First-principles data

Compound & Space group & System & Functional & Remark & Net moment [μB per atom] \\
\hline
CaGe & - & thin (001)-oriented layer, ca. 8 Å thick, outermost calcium exchanged for gadolinium & PBE & - & 1.82 \\
FeCo & P$\bar{6}$m2 & (11$\bar{2}$0)-oriented surface, slab thickness = 6.2 Å & r2SCAN & - & 2.38 \\
L10 PdNi & P4/mmm & (110)-oriented surface, slab thickness = 7.5 Å & PBEsol & - & 0.56 \\
CoPd & P-6m2 & (11-20) surface, 5.3 Å film & PBE & - & 1.15 \\
In$_2$NiCo & P4/mmm & - & PBE & - & 0.15 \\
manganese selenite (MnSeO$_3$) & Pnma & - & MS2 & not the ground state & 1.00 \\
Ni$_3$Co$_6$VTa$_2$ & R3m & - & r2SCAN & doubtful & 0.26 \\
CuCo & C2/m & - & PBEsol & - & 0.77 \\
Ni$_3$CoFe$_3$ & Imm2 & (100)-oriented surface, slab thickness = 3.7 Å & PBEsol & - & 1.74 \\
L12 Pt$_3$Mn & Pm$\bar{3}$m & (111)-oriented surface, slab thickness = 4.5 Å & revPBE & - & 1.16 \\
Cr$_4$CuMgSe$_8$ & F$\bar{4}$3m & - & PBE & - & 0.79 \\
Co & Fm-3m & (111) surface, 12.0 Å film & revPBE & - & 1.66 \\
MnFeNi2 & Pmmm & (110) surface, 6.0 Å film & LDA & not the ground state & 1.72 \\
FeNi & C2 & (100)-oriented surface, slab thickness = 4.0 Å & PBEsol & - & 1.75 \\
VNbSnS$_6$ & Cm & atomically thin sheet, 2L & PBE+D3(BJ) & - & 0.12 \\
TiCrN2 & P4/mmm & (110) surface, 4.2 Å film & PBE & - & 0.68 \\
Cu$_3$Co & Fm$\bar{3}$m & (110)-oriented surface, slab thickness = 8.1 Å & PBE & - & 0.40 \\
MnInPCl & R3m & - & LDA & - & 0.76 \\
Fe3Co2 & - & (0001) film, about 8 Å thick ({111} on the underlying cubic axes), with Ni for the outermost Co & LDA & - & 2.07 \\
Mn$_2$CrO$_6$ & Cmce & atomically thin sheet, 2L & LDA+U & - & 0.89 \\
potassium hexafluororhodate(IV) (K$_2$RhF$_6$) & P$\bar{3}$m1 & - & r2SCAN & - & 0.11 \\
MoFe$_3$ & Fm$\bar{3}$m & - & PBE & - & 1.50 \\
CdGeFe$_4$O$_8$ & F$\bar{4}$3m & - & LDA & - & 1.20 \\
orthorhombic dicobalt silicide & - & (100)-oriented surface, slab thickness = 9.6 Å & r2SCAN & - & 0.67 \\